Simulation summary

[r2SCAN] Rb6TeO6 (R-3): B/G = 1.68, longitudinal sound velocity = 3.10 km/s, transverse sound velocity = 1.79 km/s, mean sound speed = 1.98 km/s, characteristic Debye temperature Θ = 215 K, minimum lattice thermal conductivity κ_min = 0.49 W m-1 K-1